## a-InGaO (In:Ga = 1:5), O atom (bonded to 3 Ga; 2.97 Å from the defect) at an O vacancy holding one H (charge +1; as H on metal; the missing O was bonded to 4 Ga; nearest metals Ga at 1.9 Å, Ga at 2.2 Å, Ga at 2.3 Å, Ga at 2.5 Å and Ga at 3.3 Å)
HSE06 on r²SCAN geometries results
remark: such values missed their lab check; a learned potential made the glass
¹⁷O quadrupolar coupling constant C_Q: 5.29 MHz

## a-GaZnO (Ga:Zn = 5:1), O atom (neighbours Ga at 1.82 Å (which has 4 O), Zn at 1.95 Å (4 O), Ga at 2.01 Å (4 O); 2.88 Å from the defect) at an O vacancy (charge 0; the missing O was bonded to 3 Ga; nearest metals Ga at 1.5 Å, Ga at 1.5 Å, Ga at 2.0 Å, Ga at 3.2 Å and Zn at 3.3 Å)
LAK on r²SCAN geometries results
remark: such values missed their lab check; a learned potential made the glass
¹⁷O quadrupolar coupling constant C_Q: 4.52 MHz
quadrupole asymmetry parameter η: 0.48

## amorphous In-Ga-Zn oxide (In:Ga:Zn = 10:1:1), O atom (bonded to 2 In and 1 Ga at 2.02 to 2.18 Å), defect-free, quenched sample 6
HSE06 on r²SCAN geometries results
remark: such values missed their lab check; a learned potential made the glass
¹⁷O quadrupolar coupling constant C_Q: 4.90 MHz

## a-InGaZnO (In:Ga:Zn = 3:1:1), O atom (bonded to 4 In; 2.95 Å from the defect) at an O vacancy with one H 3.4 Å away (charge -1; as H on metal; the missing O was bonded to 2 In, 1 Ga and 1 Zn; the metals nearest to the vacant site are In at 1.9 Å, In at 1.9 Å, In at 2.5 Å, Zn at 2.5 Å and Ga at 3.3 Å)
r²SCAN results
remark: such values missed their lab check; a learned potential made the glass; metals trap two of the electrons, and in HSE06 such forms are almost never as stable as charge +1
¹⁷O quadrupolar coupling constant C_Q: 1.54 MHz
quadrupole asymmetry parameter η: 0.54

## a-InGaZnO (In:Ga:Zn = 2:1:2), O atom (bonded to 1 In and 3 Zn; 3.74 Å from the defect) at an O vacancy (charge +2; the missing O was bonded to 1 In, 1 Ga and 1 Zn; nearest metals Ga at 1.9 Å, Zn at 2.0 Å, In at 2.6 Å, Ga at 3.3 Å and Ga at 3.3 Å)
LAK on r²SCAN geometries results
remark: such values missed their lab check; a learned potential made the glass; includes a lasting rearrangement of the glass
¹⁷O quadrupolar coupling constant C_Q: 2.01 MHz

## a-GaZnO (Ga:Zn = 1:2), O atom (bonded to 2 Ga and 2 Zn; 2.80 Å from the defect) at interstitial H (charge -1; as H on metal; nearest metals Zn at 1.7 Å, Ga at 1.7 Å, Zn at 2.7 Å, Zn at 3.0 Å and Zn at 3.1 Å)
LAK on r²SCAN geometries results
remark: such values missed their lab check; a learned potential made the glass; usually not the lowest form at this charge
¹⁷O quadrupolar coupling constant C_Q: -1.99 MHz

## amorphous In-Ga oxide (In:Ga = 2:1), O atom (bonded to 2 In and 1 Ga; to 3 In and 1 Ga without the defect; 2.70 Å from the defect) at two interstitial H from a split H2 (charge 0; as one H on metal and a hydroxyl; the metals nearest to either H are In at 1.7 Å, Ga at 2.5 Å, In at 2.7 Å, In at 2.8 Å and In at 3.0 Å)
HSE06 on r²SCAN geometries results
remark: such values missed their lab check; a learned potential made the glass
¹⁷O quadrupolar coupling constant C_Q: 3.71 MHz

## a-GaZnO (Ga:Zn = 1:1), O atom (of a hydroxyl; neighbours Zn at 2.00 Å (which has 5 O), Zn at 2.03 Å (4 O), Zn at 2.04 Å (3 O); H at 0.996 Å; 1.0 Å from the defect) at interstitial H (charge -1; as a hydroxyl; nearest metals Zn at 2.2 Å, Ga at 2.5 Å, Zn at 2.5 Å, Zn at 2.7 Å and Ga at 3.0 Å)
LAK on r²SCAN geometries results
remark: such values missed their lab check; a learned potential made the glass; metals trap two of the electrons
¹⁷O quadrupolar coupling constant C_Q: -4.12 MHz
quadrupole asymmetry parameter η: 0.76